Calculated properties

Ba2CuO3 in #71
functional: r2SCAN+rVV10
density: 6.37 g/cm^3
E_compound − E_competing phases: -36 meV atom⁻¹
crystal binding energy relative to isolated atoms: 5.11 eV atom⁻¹

K3NaSn4O6 in #146, (02-21) facet
functional: r²SCAN
surface formation energy: 0.47 J/m2

LiNiCuZnSb2 in #160
functional: r2SCAN+rVV10
average volume per atom: 17.3 Å³ per atom

AlBF6 in #225
functional: r²SCAN
formation energy from the elements: -3.00 eV atom⁻¹

CuTa2Se4 in #31
functional: r²SCAN
average volume per atom: 20.5 Å³ per atom

Sc4Zr2Ti3Al19 in #47
functional: r²SCAN
remark: the magnetic order is undecided
largest local moment: 0.51 μ_B
magnetization: 0.02 T
Fermi-level spin polarization magnitude: 5 %
magnetic energy difference ΔE = E_other − EFM (lowest-energy other order): -6 meV per magnetic atom

CrOs2Ir4 in #194
functional: r²SCAN
net magnetization: 0.00 Bohr magnetons per atom

SrAl2Si4S12 in P4/mcc
functional: r2SCAN+rVV10
Wulff-averaged surface energy: 0.37 J/m2
Wulff shape flatness: 1
crystal elongation from the Wulff construction: 2.94
formation energy at a particle size of 5 nm: -0.987 eV atom⁻¹

Ir6ZnGa4Al in Immm
functional: r²SCAN
shear elastic modulus: 105 GPa
elastic modulus (E): 275 GPa

PbSiO4 in #141
functional: HSE06
calculated bandgap energy: 2.00 eV

CoAlO3 in #14, (011) facet, on: cation
functional: r²SCAN
remark: with the H2O split
ΔE_ads(H2O) at a metal/metalloid cation site: -1.48 eV
H2O adsorption energy minus NH3 adsorption energy on a metal/metalloid cation: 0.37 eV

Mg2Zr6N9 in #63
functional: r²SCAN
formation energy from the elements: -1.73 eV atom⁻¹

La6Zn4O13 in #8
functional: r2SCANh
calculated smallest valence-to-conduction band separation at the same k-point: 2.77 eV
density: 6.65 g/cm^3
E_compound − E_competing phases: 104 meV atom⁻¹

Mg2SnO4 in #91
functional: HSE06
calculated smallest valence-to-conduction band separation at the same k-point: 4.91 eV
density: 4.78 g/cm^3
E_compound − E_competing phases: -20 meV atom⁻¹
experimental value: Mg2SnO4 (Fd-3m): density = 4.74 g/cm³

Sr32Mg15SiP32 in #8
functional: LAK
calculated band gap with SOC: 1.14 eV

NaMg2GaTe4 in #12, (001) facet
functional: r2SCAN+rVV10
ionization potential: 4.18 eV

ScAlO3 perovskite, vacant O site
functional: the study of a defect (r2SCAN, against HSE06's band edges)
E_f(V_O) at EF = E_VBM + Eg/2 in the O-poor limit: 0.77 eV

BiAsO3 in P21/c
functional: HSE06
calculated bandgap energy: 3.59 eV

Y2Ge2SCl in #129, (001) facet
functional: r²SCAN
work function: 3.12 eV

Rb2CuVTe2Se2 in #43
functional: HSE06
calculated bandgap energy: 1.35 eV

Hf3C2As2 in #166, (0001) facet
functional: PBEsol
surface formation energy: 0.29 J/m2

Ca3GeO5 in #130, start: r²SCAN
functional: G₀W₀@r2SCAN
minimum direct gap from r²SCAN-based G₀W₀: 5.75 eV
smallest vertical gap minus band gap by single-shot GW on r2SCAN orbitals: 0.00 eV

Ru7RhB16 in #44, (110) facet
functional: r²SCAN
surface formation energy: 1.95 J/m2

CsHf11Bi3 in #164
functional: r2SCAN+rVV10
bulk modulus B0: 49 GPa